DFT results

formula  case  method  remark  energy change on moving the solute from a substitutional site in bulk WSi$_2$ to the segregation site [eV]
Cl on the Si site at the (114)[1-10] symmetric tilt grain boundary in C11b WSi$_2$  one Si atom replaced by solute per 0.82 nm² of GB, 0.7 Å from the boundary plane  r2SCAN meta-GGA  not checked against measurements  -1.37